Relaxed structures from a DFT study of C on O's site next to Sr on Hf's site in HfZrO4 (Pc); polar orthorhombic phase, Hf and Zr in alternate (001) planes, on the O site with 2 Hf and 2 Zr at a mean 2.19 Å

They can include metastable forms, forms that only their symmetry keeps from distorting, and reference structures, such as a clean host or a free molecule. Many lattices were held, and may come from another functional. Learned potentials proposed many of the starting structures, and made any amorphous part.

A supercell with the defect (1 C, 23 Hf, 95 O, 1 Sr and 24 Zr atoms, charge +1, net moment 1 μB), relaxed in HSE06:
144
Lattice="-5.2731 -10.1022 5.0861 -5.25 5.0511 -10.1482 5.2808 -5.0511 -10.1641" pbc="T T T"
Zr -0.256 -1.203 -18.021
O -1.487 -0.068 -16.626
O -1.358 -4.816 -16.458
C 0.953 -1.651 -16.137
O -3.252 -2.838 -15.989
O -0.313 -2.163 -15.916
Hf -2.427 -6.215 -15.253
Hf -2.534 -1.138 -15.167
Hf 0.178 -4.079 -15.112
O -3.779 -5.201 -13.986
O -3.877 -0.183 -13.968
O -1.156 -4.966 -13.927
O -1.338 0.025 -13.853
O -1.841 -2.334 -13.553
O -1.855 -7.241 -13.507
O 0.773 -2.892 -13.467
O -4.533 -7.896 -13.448
O -4.532 -2.842 -13.448
Zr -2.711 -8.798 -12.739
Zr -5.449 -6.203 -12.693
Zr -2.773 -3.879 -12.669
Zr 2.503 -3.868 -12.666
Zr -0.127 -1.191 -12.679
Zr -2.767 1.182 -12.682
Zr -0.101 -6.29 -12.639
O 3.872 -4.874 -11.454
O -1.519 -9.951 -11.387
O -4.045 -5.217 -11.418
O 1.242 -5.221 -11.416
O -1.395 -4.894 -11.406
O -4.02 -0.178 -11.421
O -1.384 0.188 -11.375
O -3.224 -7.873 -11.021
O -6.098 -7.043 -11.019
O -0.681 -7.26 -10.886
O 1.915 -2.852 -10.891
O -3.352 -2.849 -10.896
O -0.73 -2.227 -10.917
O -3.337 2.199 -10.86
O -5.95 -2.146 -10.823
Hf -2.454 -6.231 -10.156
Hf 2.787 -6.204 -10.215
Hf -5.093 -3.88 -10.155
Hf -2.439 -1.192 -10.164
Hf -5.081 1.169 -10.167
Sr -5.165 -8.887 -10.115
Hf 0.213 -8.909 -10.131
Hf 0.181 -3.872 -10.142
Hf -2.303 -11.225 -9.946
O 4.02 -4.809 -8.99
O -3.837 -5.244 -8.897
O 1.433 -5.241 -8.894
O -6.483 -4.855 -8.885
O -1.198 -4.867 -8.889
O -3.826 -0.215 -8.907
O -6.445 0.177 -8.87
O -1.205 0.179 -8.888
O -1.102 -9.93 -8.848
O -3.714 -10.317 -8.747
O 0.741 -7.92 -8.358
O -7.143 -7.27 -8.396
O 3.333 -7.268 -8.442
O -1.894 -7.248 -8.383
O 0.696 -2.872 -8.359
O -1.917 -2.179 -8.358
O -4.554 2.135 -8.374
O -1.835 -12.322 -8.294
O -4.553 -2.882 -8.339
O -7.18 -2.164 -8.317
O -4.491 -7.883 -8.005
Zr -2.762 1.127 -7.701
Zr -0.084 -11.297 -7.56
Zr 2.486 -8.941 -7.637
Zr -5.433 -6.223 -7.568
Zr -0.158 -6.229 -7.614
Zr -8.034 -3.875 -7.599
Zr -2.784 -3.878 -7.618
Zr 2.465 -3.859 -7.609
Zr -5.4 -1.203 -7.617
Zr -0.141 -1.175 -7.617
Zr -2.779 -8.879 -7.517
O -4.048 -10.298 -6.272
O 1.266 -10.264 -6.337
O -1.372 -9.933 -6.316
O -9.294 -5.224 -6.266
O -4.027 -5.236 -6.318
O 1.168 -5.211 -6.327
O -6.674 -4.851 -6.301
O -1.418 -4.863 -6.333
O -4.004 -0.145 -6.323
O -1.423 0.215 -6.34
O -3.434 2.346 -5.853
O -0.71 -12.288 -5.785
O -0.704 -7.25 -5.805
O -3.348 -2.851 -5.797
O 1.921 -2.878 -5.79
O -8.608 -2.832 -5.793
O -5.959 -2.17 -5.802
O -0.71 -2.176 -5.804
O -6.003 -7.212 -5.726
O -3.292 -7.954 -5.623
Hf 0.191 -13.932 -5.076
Hf -2.466 -11.261 -5.065
Hf -5.086 -8.908 -5.061
Hf 0.197 -8.913 -5.067
Hf -5.077 -3.88 -5.072
Hf 0.163 -3.86 -5.069
Hf -2.413 -1.196 -5.077
Hf -7.721 -6.228 -5.025
Hf -2.447 -6.211 -5.045
O -3.854 -10.287 -3.78
O -1.209 -9.888 -3.825
O -3.845 -5.24 -3.802
O -6.462 -4.871 -3.787
O -1.215 -4.86 -3.807
O -3.815 -0.215 -3.8
O -1.196 0.173 -3.823
O -9.13 -5.228 -3.675
O -1.956 -12.283 -3.314
O -4.554 -2.885 -3.28
O 0.707 -2.874 -3.256
O -1.916 -2.184 -3.266
O -4.612 -7.927 -3.215
O -7.223 -7.242 -3.243
O -1.933 -7.192 -3.223
Zr -2.811 -8.888 -2.54
Zr -5.459 -6.247 -2.492
Zr -0.17 -6.235 -2.515
Zr -2.793 -3.882 -2.544
Zr -0.139 -1.178 -2.526
O -1.428 -9.767 -1.265
O -4.047 -10.284 -1.234
O -4.087 -5.213 -1.244
O -1.426 -4.849 -1.249
O -3.369 -2.837 -0.754
O -3.372 -7.885 -0.7
O -6.005 -7.261 -0.668
O -0.713 -2.165 -0.68
Hf -2.457 -11.24 -0.018
Hf -5.077 -8.929 0.029
Hf -2.447 -6.235 0.014
O -3.852 -10.286 1.309
O -3.812 -5.237 1.273
O -4.542 -7.926 1.825
